RPBE on rescaled r²SCAN geometries run on HfN (Fm-3m), freestanding 1.69-nm-thick (111)-oriented thin film, 13 atomic layers, both faces Hf-terminated, in a competing nonmagnetic state (remark: not checked against measurements; functionals differ widely on its moments; another spin state competes) finished: ballistic conductance per cross-sectional area (300 K, current along [10-1]) = 0.772 ×10¹⁵ S/m², ballistic conductance per cross-sectional area (300 K, current along [1-21]) = 0.792 ×10¹⁵ S/m²